First-principles data

Crystal & System & Functional & Remark & log10 of the net turnover frequency in s⁻¹ at 150 °C, neglecting competing reactions & log10 of the net turnover frequency in s⁻¹ at 250 °C, neglecting competing reactions & log10 of the net turnover frequency in s⁻¹ at 350 °C, neglecting competing reactions & log10 of the net turnover frequency in s⁻¹ at 450 °C, neglecting competing reactions \\
\hline
α-cristobalite SiO2(101) surface with 4.9 NH2 groups per nm² & reaction N-H* + HfCl4 → N-HfCl3* + HCl, A = 1.63 nm², P = 10 Pa & transition-state theory on ωB97M-V//r²SCAN+rVV10 & r2SCAN+rVV10 missed its lab check on sticking probabilities; the slab has a lower form; the surface is metastable, as it has a lower form & -2.6 & 0.1 & 1.8 & 1.8 \\